Relaxed structures from a DFT study of these cases:
- C on Si's site with added F near the interface of SiO2 on the polar faces of 4H-SiC
- C on Si's site near the interface of SiO2 on the polar faces of 4H-SiC

They can include metastable forms and reference structures, such as a clean host or a free molecule. Learned potentials proposed many of the starting structures, and made any amorphous part.

A periodic cell (C92FH8O63Si119, charge +2, net moment 1 μB), relaxed in HSE06:
283
Lattice="11.0972 0 0 -0.4268 11.089 0 -0.8096 0.6209 25.9901" pbc="T T T"
C 4.053 4.649 0.493
C 4.925 1.651 0.64
C 3.164 7.638 0.62
C 7.959 1.06 0.72
C 0.963 5.313 0.712
C 6.151 6.877 0.692
C 8.269 9.043 0.695
C 10.845 0.126 0.762
C 1.88 2.395 0.753
C 10.008 3.064 0.785
C 7.028 3.904 0.767
C 9.179 6.079 0.797
C 0.176 8.302 0.797
C 5.3 9.832 0.772
C 2.311 10.574 0.752
Si 2.745 5.865 1.149
Si 3.62 2.914 1.213
Si 7.031 10.341 1.246
Si 6.591 2.189 1.329
Si 5.731 5.142 1.27
Si 7.85 7.333 1.329
Si 4.871 8.099 1.308
Si 1.889 8.831 1.324
Si 4.027 11.059 1.34
Si 1.452 0.674 1.365
Si 0.599 3.592 1.371
Si 8.733 4.331 1.375
Si -0.232 6.596 1.421
Si 9.976 9.512 1.36
Si 9.629 1.378 1.485
C 3.614 2.911 3.147
C 2.742 5.854 3.11
C 6.591 2.165 3.222
C 5.724 5.121 3.179
C 7.873 7.33 3.219
C 4.873 8.084 3.2
C 1.897 8.817 3.219
C 9.995 9.533 3.249
C 7.032 10.327 3.176
C 4.03 11.051 3.227
C 1.462 0.68 3.252
C 9.597 1.402 3.326
C 0.613 3.62 3.256
C 8.731 4.369 3.254
C -0.227 6.583 3.28
Si 6.168 0.445 3.824
Si 3.176 1.195 3.824
Si 5.304 3.396 3.813
Si 2.334 4.136 3.796
Si 7.433 5.606 3.828
Si 4.44 6.348 3.784
Si 1.491 7.083 3.827
Si 6.591 8.583 3.793
Si 3.597 9.32 3.824
Si 0.206 1.908 3.904
Si 8.294 2.647 3.87
Si 10.44 4.856 3.874
Si 9.579 7.815 3.865
Si 0.612 10.038 3.858
Si 8.726 10.764 3.871
C 6.168 0.432 5.731
C 3.172 1.19 5.74
C 5.307 3.384 5.72
C 2.338 4.131 5.714
C 7.437 5.607 5.727
C 4.445 6.344 5.697
C 1.488 7.084 5.732
C 6.59 8.579 5.704
C 3.599 9.318 5.729
C 0.198 1.908 5.787
C 8.293 2.645 5.761
C 10.439 4.861 5.76
C 9.582 7.82 5.755
C 0.616 10.041 5.764
C 8.731 10.77 5.766
Si 5.725 5.111 6.318
Si 2.752 5.846 6.346
Si 7.866 7.337 6.326
Si 4.877 8.067 6.273
Si 7.026 10.295 6.317
Si 4.022 11.05 6.309
Si 1.474 0.678 6.384
Si 9.578 1.415 6.368
Si 6.584 2.155 6.352
Si 3.608 2.907 6.36
Si 0.636 3.641 6.36
Si 8.724 4.377 6.354
Si -0.222 6.589 6.353
Si 1.897 8.807 6.358
Si 10.009 9.538 6.382
C 0.642 3.64 8.246
C 8.726 4.378 8.242
C 5.715 5.111 8.198
C 2.753 5.843 8.243
C -0.22 6.598 8.24
C 7.855 7.35 8.21
C 4.879 8.068 8.211
C 1.484 0.678 8.287
C 9.576 1.407 8.251
C 6.58 2.141 8.253
C 3.611 2.892 8.269
C 1.906 8.809 8.261
C 10.003 9.547 8.283
C 7.023 10.303 8.268
C 4.029 11.045 8.264
Si 5.308 9.795 8.512
Si 10.037 3.13 8.838
Si 6.989 3.881 8.819
Si 9.152 6.137 8.817
Si 6.162 6.821 8.81
Si 7.879 0.953 8.904
Si 4.886 1.684 8.924
Si 1.906 2.416 8.91
Si 4.027 4.617 8.891
Si 1.045 5.36 8.893
Si 3.176 7.559 8.857
Si 0.2 8.311 8.891
Si 8.291 9.048 8.885
Si 2.329 10.525 8.894
Si -0.664 11.281 8.895
C 10.047 3.133 10.702
C 6.975 3.877 10.675
C 9.105 6.182 10.673
C 6.031 6.838 10.677
C 3.309 7.523 10.744
C 7.891 0.962 10.831
C 1.904 2.426 10.819
C 4.023 4.613 10.806
C 1.037 5.369 10.806
C 0.242 8.315 10.789
C 8.246 9.077 10.792
C 2.39 10.526 10.795
C -0.659 11.292 10.79
C 4.883 1.69 10.869
F 5.412 10.226 10.903
Si 8.72 4.398 11.09
C 4.782 7.565 11.245
Si 1.476 0.701 11.407
Si 5.743 5.102 11.38
Si 2.76 5.844 11.441
Si -0.277 6.59 11.393
Si 7.771 7.339 11.407
Si 1.991 8.788 11.429
Si 10.038 9.561 11.393
Si 9.616 1.474 11.461
Si 6.614 2.214 11.463
Si 3.58 2.941 11.505
Si 0.6 3.652 11.452
Si 7.179 10.379 11.544
Si 3.924 11.167 11.579
C 5.055 8.064 12.422
C 8.732 4.382 12.814
C 1.483 0.712 13.256
C 5.807 5.146 13.274
C 2.792 5.911 13.345
C -0.288 6.569 13.289
C 7.869 7.316 13.317
C 1.91 8.828 13.306
C 10.018 9.59 13.25
C 9.594 1.495 13.429
C 6.625 2.227 13.38
C 0.566 3.666 13.4
C 7.02 10.323 13.376
C 4.025 11.027 13.431
C 3.579 2.968 13.462
Si 10.192 4.831 13.843
Si 7.634 5.472 13.809
C 4.912 8.152 13.824
Si 8.364 2.928 13.882
Si 1.421 7.101 13.901
Si 9.597 7.847 13.851
Si 0.62 10.079 13.876
Si 6.176 0.502 14.009
Si 3.145 1.211 13.986
Si 0.237 1.916 14.002
Si 5.347 3.463 13.97
Si 2.241 4.248 14.048
Si 4.538 6.312 14.024
Si 8.77 10.825 13.96
Si 6.711 8.579 14.125
Si 3.49 9.303 14.212
C 8.724 4.442 15.136
H 1.273 7.162 15.349
O 9.612 7.996 15.476
O 0.645 10.253 15.51
O 6.052 0.495 15.608
O 2.949 1.045 15.599
O 0.45 1.696 15.649
O 5.52 3.611 15.596
O 4.746 6.086 15.625
O 8.818 10.57 15.578
O 1.981 4.53 15.651
O 7.111 8.64 15.713
O 3.167 9.08 15.796
Si 1.522 0.56 16.239
H 8.708 4.473 16.222
Si 8.619 9.068 16.196
Si 5.16 4.845 16.585
H 10.417 1.882 17.117
Si 2.38 5.134 17.121
O 2.443 6.75 17.113
Si 6.212 0.816 17.184
Si 3.014 8.268 17.219
O 7.466 1.815 17.326
O 3.835 4.503 17.43
O 6.243 5.226 17.701
O 4.892 1.56 17.758
O 4.509 8.233 17.805
O 8.89 9.003 17.752
O 1.232 11.472 17.824
O 10.027 1.599 17.95
O 6.031 10.464 17.88
O 1.997 9.047 18.192
O 1.466 4.579 18.325
Si 8.615 2.202 18.402
O 8.71 3.824 18.52
Si 5.567 9.112 18.646
O 8.944 6.523 18.724
Si 8.414 8.036 18.965
O 6.802 8.136 18.981
Si 1.439 10.335 19.001
Si 4.524 2.25 19.188
O 2.954 2.603 19.303
Si 5.863 5.057 19.314
O 5.426 3.524 19.523
Si 8.693 5.116 19.503
Si 1.852 3.717 19.665
H 4.831 5.996 19.744
O 0.018 10.102 19.703
O 8.177 1.487 19.782
O 4.853 9.563 20.006
O 0.5 3.019 20.209
O 7.222 5.264 20.16
O 2.493 10.676 20.197
O 4.952 1.159 20.282
O 9.02 8.631 20.32
O 9.791 4.897 20.654
Si 4.046 10.771 20.69
O 2.412 4.686 20.863
Si 10.059 9.737 20.869
Si 8.652 1.209 21.297
Si -0.531 3.634 21.31
O 9.217 11.02 21.364
O 9.504 2.515 21.749
O 1.045 6.733 21.755
O -0.247 9.053 22.102
O 7.322 0.98 22.207
Si 1.643 5.281 22.167
O 4.511 10.691 22.236
O 0.406 4.253 22.497
Si 0.187 7.66 22.763
Si 5.615 11.549 23.069
O 9.965 6.812 23.211
O 2.533 5.535 23.494
O 5.216 1.586 23.847
O 8.822 4.478 24.113
O 1.136 7.932 24.054
O 4.099 3.718 24.22
O 9.758 2.047 24.325
O 5.078 6.006 24.312
O 3.93 8.197 24.27
O 6.674 8.263 24.282
O 2.381 10.132 24.336
O 8.71 10.388 24.344
O 6.165 10.675 24.3
O -0.007 11.258 24.337
O 2.612 1.602 24.369
Si 9.585 5.891 24.471
Si 3.674 5.196 24.589
Si 4.064 2.224 24.742
Si 5.315 7.53 24.809
Si 2.435 8.578 24.756
Si 7.312 9.688 24.826
Si 1.493 11.336 24.895
Si 9.627 11.642 24.884
Si 8.793 3.136 25.046
O 7.445 2.157 25.34
O -0.107 5.672 25.296
O 8.551 6.779 25.359
H 0.986 3.023 25.649
H 6.252 4.514 25.662
H -0.654 8.876 25.692
H 4.46 10.464 25.669

A periodic cell (C92FH8O63Si119, charge +1), relaxed in HSE06:
283
Lattice="11.0972 0 0 -0.4268 11.089 0 -0.8096 0.6209 25.9901" pbc="T T T"
C 4.056 4.628 0.519
C 3.165 7.615 0.639
C 4.928 1.631 0.677
C 0.97 5.29 0.741
C 6.154 6.853 0.717
C 8.27 9.022 0.715
C 10.852 0.103 0.785
C 7.964 1.036 0.752
C 1.888 2.372 0.783
C 10.016 3.04 0.812
C 7.032 3.879 0.795
C 9.185 6.057 0.821
C 0.182 8.28 0.824
C 5.306 9.809 0.797
C 2.318 10.55 0.779
Si 2.752 5.844 1.185
Si 3.626 2.893 1.254
Si 5.735 5.119 1.303
Si 4.875 8.076 1.341
Si 7.035 10.316 1.286
Si 1.46 0.651 1.396
Si 6.596 2.166 1.366
Si 0.609 3.569 1.402
Si 8.739 4.308 1.404
Si 7.853 7.311 1.358
Si 1.895 8.808 1.357
Si 9.98 9.489 1.389
Si 4.034 11.034 1.376
Si 9.635 1.353 1.516
Si -0.226 6.575 1.451
C 2.756 5.832 3.14
C 3.625 2.89 3.183
C 5.732 5.1 3.208
C 7.879 7.306 3.245
C 4.882 8.06 3.23
C 1.909 8.794 3.247
C 7.037 10.299 3.207
C 1.472 0.656 3.276
C 6.597 2.139 3.254
C 0.625 3.597 3.281
C 8.739 4.345 3.278
C -0.218 6.561 3.307
C 10.001 9.507 3.275
C 4.038 11.024 3.257
C 9.606 1.373 3.351
Si 2.347 4.117 3.833
Si 4.454 6.328 3.829
Si 6.597 8.557 3.841
Si 6.175 0.415 3.868
Si 3.189 1.168 3.864
Si 0.215 1.883 3.929
Si 8.303 2.619 3.897
Si 5.316 3.379 3.855
Si 10.451 4.832 3.899
Si 7.442 5.582 3.862
Si 1.503 7.06 3.858
Si 9.582 7.79 3.899
Si 3.612 9.294 3.871
Si 0.621 10.014 3.886
Si 8.728 10.736 3.91
C 2.356 4.117 5.749
C 4.466 6.328 5.739
C 6.6 8.547 5.747
C 6.176 0.4 5.763
C 3.191 1.162 5.768
C 0.208 1.884 5.804
C 8.305 2.615 5.777
C 5.324 3.374 5.763
C 10.454 4.836 5.777
C 7.451 5.58 5.76
C 1.505 7.061 5.756
C 9.585 7.789 5.789
C 3.618 9.288 5.771
C 0.626 10.016 5.783
C 8.727 10.735 5.795
Si 1.488 0.656 6.402
Si 9.585 1.378 6.385
Si 6.594 2.121 6.375
Si 3.624 2.881 6.39
Si 0.652 3.616 6.38
Si 8.741 4.343 6.369
Si 5.745 5.105 6.379
Si 2.776 5.837 6.388
Si -0.205 6.564 6.369
Si 7.865 7.306 6.381
Si 4.899 8.047 6.365
Si 1.914 8.788 6.385
Si 10.017 9.513 6.404
Si 7.016 10.258 6.403
Si 4.042 11.014 6.387
C 8.753 4.334 8.246
C -0.192 6.569 8.245
C 1.485 0.661 8.295
C 9.584 1.368 8.258
C 6.592 2.104 8.257
C 3.631 2.873 8.292
C 0.665 3.618 8.259
C 5.752 5.111 8.287
C 2.785 5.844 8.301
C 7.861 7.304 8.28
C 4.903 8.045 8.268
C 1.917 8.794 8.279
C 10.022 9.513 8.293
C 7.009 10.252 8.31
C 4.036 11.01 8.288
Si 10.063 3.08 8.84
Si 7.022 3.828 8.827
Si 9.19 6.085 8.819
Si 7.88 0.893 8.91
Si 4.898 1.633 8.939
Si 1.927 2.39 8.921
Si 4.056 4.592 8.919
Si 1.076 5.337 8.903
Si 3.21 7.588 8.898
Si 0.219 8.284 8.902
Si 8.309 9.021 8.908
Si 5.283 9.758 8.906
Si 2.333 10.52 8.912
Si -0.656 11.248 8.904
Si 6.157 6.836 8.954
C 10.095 3.049 10.698
C 7.043 3.779 10.668
C 9.229 6.067 10.659
C 7.869 0.849 10.814
C 1.936 2.397 10.825
C 4.087 4.584 10.818
C 1.123 5.348 10.805
C 3.366 7.67 10.831
C 0.252 8.271 10.803
C 8.318 8.995 10.795
C 5.207 9.6 10.839
C 2.32 10.533 10.806
C -0.657 11.245 10.794
C 4.906 1.602 10.878
C 6.201 6.794 10.989
Si 8.784 4.304 11.083
C 4.695 8.245 11.323
Si 1.467 0.678 11.405
Si 9.594 1.379 11.447
Si 0.647 3.612 11.446
Si 5.834 4.981 11.381
Si 2.85 5.865 11.424
Si -0.197 6.534 11.4
Si 7.99 7.241 11.394
Si 1.938 8.833 11.447
Si 10.038 9.515 11.39
Si 6.994 10.191 11.414
Si 6.633 2.106 11.461
Si 3.624 2.879 11.503
Si 3.988 10.967 11.507
C 5.441 7.535 12.353
C 8.808 4.271 12.804
C 5.924 4.921 13.22
C 10.015 9.52 13.249
C 1.469 0.681 13.258
C 2.855 5.876 13.302
C -0.198 6.497 13.299
C 8.055 7.166 13.25
C 1.895 8.824 13.339
C 6.996 10.217 13.274
C 9.594 1.402 13.418
C 6.655 2.104 13.397
C 0.609 3.612 13.389
C 3.984 11.017 13.435
C 3.605 2.934 13.463
Si 4.685 6.195 13.649
Si 6.76 8.405 13.719
Si 10.249 4.755 13.838
Si 7.714 5.36 13.771
Si 8.395 2.829 13.872
Si 1.494 7.062 13.888
Si 9.681 7.762 13.859
Si 0.566 10.068 13.888
Si 8.71 10.723 13.907
Si 6.177 0.374 13.977
Si 3.131 1.2 13.965
Si 0.225 1.872 13.987
Si 5.394 3.346 13.978
Si 2.28 4.221 14.024
Si 3.325 9.48 14.315
F 4.664 8.555 14.354
C 8.773 4.355 15.123
O 4.93 6.241 15.3
H 1.352 7.126 15.328
O 6.985 8.423 15.385
O 9.573 7.912 15.479
O 0.549 10.272 15.521
O 8.657 10.44 15.521
O 6.076 0.373 15.586
O 2.905 1.042 15.585
O 0.411 1.708 15.649
O 5.522 3.666 15.587
O 1.978 4.573 15.615
O 2.978 9.265 15.889
Si 8.413 8.911 16.05
Si 1.478 0.571 16.233
H 8.747 4.405 16.207
Si 5.226 5.049 16.393
H 10.365 1.837 17.093
Si 2.385 5.241 17.051
O 2.357 6.857 17.07
Si 6.209 0.723 17.15
O 7.42 1.767 17.328
O 3.903 4.776 17.273
Si 2.927 8.359 17.257
O 6.283 5.411 17.555
O 8.579 8.887 17.624
O 4.846 1.414 17.7
O 4.445 8.263 17.783
O 1.202 11.498 17.822
O 9.985 1.566 17.936
O 6.062 10.395 17.883
O 1.534 4.66 18.288
O 1.962 9.08 18.319
Si 8.574 2.169 18.39
O 8.677 3.793 18.493
O 8.89 6.499 18.718
Si 5.504 9.096 18.673
Si 8.293 7.992 18.93
Si 1.399 10.414 19.041
Si 4.537 2.246 19.063
Si 5.85 5.086 19.134
O 6.68 8.075 19.101
O 2.986 2.672 19.192
O 5.481 3.519 19.206
Si 8.646 5.083 19.478
Si 1.889 3.771 19.611
H 4.777 5.945 19.62
O -0.024 10.186 19.735
O 8.159 1.479 19.791
O 4.749 9.625 19.98
O 0.523 3.077 20.13
O 7.154 5.235 20.083
O 8.994 8.651 20.208
O 2.444 10.815 20.228
O 4.948 1.246 20.254
O 9.734 4.863 20.642
Si 4.013 10.869 20.681
O 2.445 4.694 20.849
Si 10.007 9.723 20.851
Si 8.644 1.205 21.303
Si -0.515 3.628 21.261
O 9.14 10.97 21.395
O 9.571 2.47 21.718
O 1.052 6.72 21.755
O -0.307 8.998 22.067
O 7.318 1.041 22.233
Si 1.663 5.271 22.157
O 4.503 10.773 22.217
O 0.422 4.238 22.452
Si 0.178 7.636 22.762
Si 5.621 11.573 23.088
O 9.975 6.77 23.226
O 2.536 5.516 23.499
O 5.233 1.58 23.913
O 1.133 7.937 24.042
O 8.838 4.448 24.139
O 4.08 3.696 24.244
O 9.764 2.02 24.34
O 5.074 5.982 24.334
O 3.929 8.17 24.289
O 6.673 8.237 24.311
O 6.171 10.641 24.272
O 2.618 1.577 24.398
O 2.392 10.114 24.36
O 8.712 10.365 24.369
O 0 11.229 24.361
Si 9.597 5.864 24.499
Si 3.667 5.177 24.613
Si 4.061 2.209 24.788
Si 5.314 7.505 24.839
Si 2.434 8.557 24.776
Si 7.31 9.668 24.846
Si 1.499 11.312 24.927
Si 9.634 11.617 24.91
Si 8.805 3.108 25.076
O -0.092 5.66 25.32
O 7.461 2.124 25.37
O 8.56 6.753 25.381
H 1.001 3.002 25.678
H 6.254 4.486 25.69
H -0.646 8.854 25.719
H 4.468 10.443 25.694

A periodic cell (C92FH8O63Si119, net moment 1 μB), relaxed in HSE06:
283
Lattice="11.0972 0 0 -0.4268 11.089 0 -0.8096 0.6209 25.9901" pbc="T T T"
C 4.056 4.626 0.522
C 3.165 7.614 0.642
C 4.929 1.629 0.678
C 0.97 5.289 0.745
C 6.154 6.852 0.72
C 8.27 9.021 0.716
C 10.852 0.102 0.787
C 7.965 1.035 0.755
C 1.889 2.371 0.784
C 10.017 3.039 0.813
C 7.033 3.879 0.797
C 9.185 6.057 0.823
C 0.183 8.279 0.825
C 5.307 9.808 0.799
C 2.318 10.549 0.782
Si 2.752 5.842 1.193
Si 3.627 2.891 1.26
Si 5.736 5.118 1.31
Si 4.875 8.075 1.349
Si 7.035 10.315 1.294
Si 1.461 0.65 1.402
Si 6.597 2.165 1.372
Si 0.61 3.568 1.407
Si 8.739 4.308 1.409
Si 7.853 7.31 1.364
Si 1.896 8.807 1.364
Si 9.98 9.488 1.395
Si 4.035 11.032 1.383
Si 9.635 1.352 1.52
Si -0.225 6.574 1.456
C 2.757 5.832 3.142
C 3.626 2.889 3.184
C 5.733 5.099 3.211
C 7.879 7.305 3.247
C 4.882 8.059 3.233
C 1.911 8.793 3.25
C 7.037 10.297 3.21
C 1.473 0.655 3.278
C 6.598 2.138 3.256
C 0.626 3.596 3.281
C 8.74 4.344 3.279
C -0.217 6.56 3.308
C 10.001 9.506 3.276
C 4.039 11.022 3.259
C 9.607 1.372 3.351
Si 2.348 4.116 3.839
Si 4.456 6.327 3.841
Si 6.175 0.413 3.876
Si 3.19 1.167 3.871
Si 0.216 1.882 3.935
Si 8.304 2.618 3.902
Si 5.317 3.378 3.863
Si 10.451 4.831 3.904
Si 7.442 5.581 3.87
Si 1.504 7.059 3.865
Si 9.582 7.789 3.907
Si 6.597 8.555 3.853
Si 3.613 9.292 3.883
Si 0.622 10.012 3.893
Si 8.729 10.734 3.916
C 2.356 4.116 5.748
C 4.469 6.327 5.746
C 6.176 0.397 5.764
C 3.192 1.161 5.769
C 0.208 1.883 5.805
C 8.305 2.613 5.777
C 5.325 3.373 5.765
C 10.455 4.835 5.777
C 7.453 5.578 5.761
C 1.507 7.061 5.756
C 9.585 7.788 5.791
C 6.6 8.544 5.753
C 3.62 9.285 5.778
C 0.627 10.015 5.784
C 8.727 10.734 5.795
Si 1.488 0.655 6.41
Si 9.585 1.376 6.391
Si 6.594 2.118 6.382
Si 3.625 2.881 6.397
Si 0.653 3.616 6.386
Si 8.742 4.341 6.375
Si 5.747 5.105 6.395
Si 2.778 5.836 6.398
Si -0.203 6.564 6.375
Si 7.865 7.303 6.396
Si 4.901 8.045 6.393
Si 1.916 8.787 6.397
Si 10.016 9.512 6.411
Si 7.017 10.255 6.413
Si 4.043 11.012 6.399
C 8.756 4.33 8.244
C -0.188 6.569 8.243
C 1.485 0.661 8.296
C 9.584 1.366 8.258
C 6.591 2.1 8.255
C 3.631 2.875 8.292
C 0.666 3.617 8.259
C 5.758 5.109 8.292
C 2.787 5.843 8.297
C 7.861 7.298 8.285
C 4.906 8.042 8.29
C 1.916 8.793 8.281
C 10.019 9.513 8.292
C 7.01 10.249 8.307
C 4.036 11.01 8.29
Si 10.065 3.077 8.843
Si 7.024 3.822 8.831
Si 9.195 6.082 8.822
Si 7.879 0.887 8.914
Si 4.896 1.635 8.945
Si 1.928 2.39 8.925
Si 4.062 4.596 8.928
Si 1.082 5.337 8.906
Si 3.21 7.586 8.927
Si 0.216 8.285 8.908
Si 8.305 9.014 8.916
Si 5.284 9.758 8.935
Si 2.333 10.519 8.921
Si -0.657 11.245 8.909
Si 6.16 6.833 9.015
C 10.103 3.041 10.697
C 7.06 3.749 10.665
C 9.258 6.049 10.656
C 7.869 0.837 10.813
C 1.939 2.4 10.825
C 4.099 4.597 10.821
C 1.136 5.348 10.803
C 3.304 7.692 10.839
C 0.225 8.278 10.801
C 8.306 8.982 10.798
C 5.182 9.662 10.848
C 2.313 10.538 10.81
C -0.661 11.241 10.794
C 4.896 1.628 10.876
C 6.26 6.736 11.004
Si 8.793 4.294 11.08
Si 1.466 0.678 11.405
Si 9.591 1.373 11.444
Si 0.652 3.615 11.444
Si 5.87 4.965 11.379
Si 2.861 5.891 11.418
Si -0.185 6.532 11.395
Si 8.007 7.206 11.39
C 4.561 8.373 11.432
Si 1.917 8.828 11.444
Si 10.02 9.51 11.388
Si 6.968 10.178 11.407
Si 6.633 2.094 11.456
Si 3.628 2.897 11.498
Si 3.992 10.985 11.502
C 5.459 7.511 12.247
C 8.815 4.264 12.8
C 5.936 4.908 13.22
C 8.069 7.154 13.248
C 10.011 9.519 13.25
C 1.467 0.681 13.26
C 2.865 5.882 13.299
C -0.191 6.494 13.295
C 1.878 8.825 13.336
C 6.992 10.207 13.269
C 9.593 1.396 13.415
C 6.656 2.096 13.396
C 0.615 3.612 13.387
C 3.982 11.025 13.433
C 3.607 2.937 13.46
Si 4.711 6.215 13.608
Si 6.745 8.379 13.679
Si 10.254 4.752 13.832
Si 7.72 5.355 13.764
Si 8.396 2.822 13.865
Si 1.501 7.062 13.88
Si 9.685 7.757 13.854
Si 0.562 10.066 13.887
Si 8.701 10.714 13.898
Si 6.177 0.364 13.966
Si 3.132 1.202 13.961
Si 0.223 1.873 13.981
Si 5.397 3.343 13.973
Si 2.291 4.228 14.014
F 4.668 8.541 14.338
Si 3.334 9.469 14.269
C 8.779 4.347 15.118
O 4.942 6.239 15.279
H 1.353 7.119 15.319
O 6.981 8.406 15.361
O 9.577 7.91 15.477
O 0.548 10.275 15.524
O 8.647 10.434 15.516
O 2.9 1.059 15.586
O 0.4 1.709 15.649
O 5.52 3.657 15.588
O 1.988 4.571 15.613
O 5.654 11.457 15.583
O 2.99 9.265 15.859
Si 8.4 8.9 16.026
Si 1.476 0.578 16.222
H 8.754 4.397 16.202
Si 5.233 5.054 16.368
Si 2.398 5.25 17.037
Si 6.208 0.722 17.138
H 10.356 1.809 17.076
O 2.363 6.865 17.067
Si 2.935 8.37 17.225
O 7.413 1.773 17.33
O 3.916 4.791 17.27
O 6.291 5.411 17.54
O 8.562 8.879 17.607
O 4.843 1.409 17.696
O 4.448 8.272 17.772
O 1.196 11.51 17.817
O 9.982 1.565 17.931
O 6.066 10.403 17.89
O 1.548 4.673 18.284
O 1.974 9.093 18.297
Si 8.572 2.169 18.383
O 8.68 3.792 18.497
O 8.89 6.499 18.718
Si 5.504 9.099 18.665
Si 8.288 7.993 18.915
Si 1.405 10.418 19.023
Si 4.539 2.247 19.053
Si 5.847 5.087 19.11
O 6.677 8.076 19.105
O 2.988 2.675 19.192
O 5.482 3.52 19.197
Si 8.64 5.084 19.475
Si 1.894 3.78 19.602
H 4.775 5.945 19.602
O -0.014 10.18 19.729
O 8.161 1.481 19.789
O 4.749 9.625 19.977
O 0.523 3.091 20.12
O 7.145 5.237 20.073
O 4.949 1.251 20.249
O 8.995 8.655 20.192
O 2.446 10.818 20.218
O 9.723 4.865 20.646
Si 4.015 10.872 20.671
O 2.448 4.694 20.85
Si 10.01 9.72 20.837
Si 8.648 1.203 21.297
Si -0.516 3.632 21.254
O 9.146 10.968 21.386
O 9.579 2.467 21.714
O 1.054 6.719 21.756
O -0.311 8.992 22.06
O 7.324 1.039 22.231
Si 1.665 5.269 22.157
O 4.505 10.777 22.209
O 0.422 4.238 22.448
Si 0.177 7.636 22.761
Si 5.623 11.573 23.083
O 9.975 6.768 23.228
O 2.535 5.511 23.501
O 5.234 1.581 23.91
O 1.133 7.939 24.04
O 8.841 4.446 24.139
O 4.081 3.695 24.247
O 9.764 2.019 24.341
O 5.071 5.982 24.335
O 3.927 8.169 24.291
O 6.67 8.237 24.313
O 6.171 10.639 24.267
O 2.621 1.574 24.398
O 2.391 10.113 24.363
O 8.711 10.366 24.37
O 0.001 11.23 24.363
Si 9.598 5.863 24.503
Si 3.666 5.175 24.619
Si 4.064 2.207 24.791
Si 5.312 7.504 24.844
Si 2.433 8.556 24.781
Si 7.309 9.669 24.849
Si 1.499 11.311 24.932
Si 9.634 11.617 24.914
Si 8.806 3.107 25.08
O -0.09 5.663 25.322
O 7.462 2.123 25.371
O 8.559 6.75 25.381
H 1.002 3.001 25.68
H 6.253 4.485 25.693
H -0.644 8.854 25.721
H 4.469 10.441 25.697
